r²SCAN predicts that Er$_{5}$Pd$_{2}$Cu$_{2}$(109) (space group I4/mmm, #139) has a work function of 3.29 eV. r²SCAN gives the (112) surface of GdNiO3 (space group Pnma) a surface energy of 1.41 J/m2. r2SCAN, against HSE06's band edges predicts that hydrogen at an interstitial site in HgBe$_{7}$Te$_{8}$ (space group P$\bar{4}$2m, #111) has a donor ionization energy of 1.47 eV, an acceptor ionization energy of 0.74 eV, a depth of the defect's deepest level from the nearer band edge of 0.74 eV and a defect formation energy of interstitial hydrogen in the +1 charge state for E$_{F}$ at the top of the valence band of 1.35 eV. r2SCAN+rVV10 predicts that La$_{2}$CCl$_{2}$ (space group P$\bar{3}$m1, #164) has a ΔE$_{f}$ of -1.68 eV/atom. HSE06 gives Rb$_{16}$B$_{8}$O$_{21}$ (space group P1, #1) a net magnetization of 0.00 μB per atom. r2SCAN+rVV10, harmonic predicts that CsIn$_{2}$Te$_{4}$ (space group P$\bar{1}$, #2) has a lowest Γ-point optical phonon frequency (r2SCAN, negative if imaginary) of 21 1/cm, a highest Γ-point phonon frequency without LO-TO splitting (r2SCAN) of 196 1/cm, a lowest r2SCAN phonon frequency at zone-boundary points q = G/2 (negative if imaginary) of 10 1/cm, a r2SCAN imaginary soft-mode frequency (most negative value, 0 if none) of 0 1/cm, a maximum phonon frequency (r2SCAN) of 198 1/cm and a first moment of the normalized r2SCAN phonon density of states of 90 1/cm. r2SCAN+rVV10 predicts that RbY3Te8 (space group P21/c) has a modulus of rigidity (G) of 21 GPa and a Young's modulus E of 52 GPa. RPBE predicts that Sc$_{3}$Hf$_{3}$Ru$_{8}$Bi$_{2}$(110) (space group Pm$\bar{3}$m, #221) has a RPBE ΔE$_{ads}$(*N) of -1.31 eV. r²SCAN gives YThCu$_{6}$Be$_{4}$ (space group P6/mmm, #191) a net magnetization of 0.00 μB per atom. r²SCAN predicts that LiPt$_{3}$ (space group I4/mmm, #139) has a modulus of rigidity (G) of 73 GPa and a Young's modulus E of 196 GPa. r²SCAN predicts that Sc$_{6}$Pd$_{7}$Al$_{16}$ (space group Fm$\bar{3}$m, #225) has an average volume per atom of 16.5 Å3/atom. r²SCAN gives a neutral missing oxygen atom in NiTaWO$_{6}$ (space group P4$_{2}$nm, #102) a total magnetic moment difference (cell with one vacancy minus perfect cell) of 0.35 Bohr magnetons. r2SCAN+rVV10 gives BaSc$_{4}$Nb$_{2}$Te$_{4}$ (space group P4/mmm, #123) a max. atomic moment of 0.96 Bohr magnetons, a volume magnetization μ$_{0M}$ of 0.00 T, a magnitude of the spin polarization at the Fermi level of 0.00 % and a lowest energy among non-FM spin configurations, referenced to FM of -63 meV per magnetic atom. r2SCAN+rVV10, Reuss's bound at 300 K predicts that CsAsS$_{3}$ (space group C2/m, #12) has a Reuss bulk modulus K$_{R}$ at 300 K (r2SCAN) of 11.9 GPa. r²SCAN gives Li$_{3}$Mg$_{2}$Zn$_{7}$In$_{3}$Se$_{2}$S$_{13}$ (space group P1, #1) a ρ$_{calc}$ of 3.70 g/cc, a decomposition energy ΔE$_{d}$ (compound minus competing phases) of 34 meV per atom and a cohesive energy (E$_{coh}$) of 3.39 eV/atom. HSE06 with spin-orbit coupling where it matters, at 300 K gives ZnHfN$_{2}$ (space group P3m1, #156) (carriers: holes) a HSE06 hole DOS mass of 0.61 mₑ.